[DFT-PBEsol] WTiNbVO₈ (#6) (remark: doubtful: the cell and its end members may not have kept one structure): E_mix (ref. WTiV₂O₈ and WTiNb₂O₈, both Pm) = 1.481 meV per atom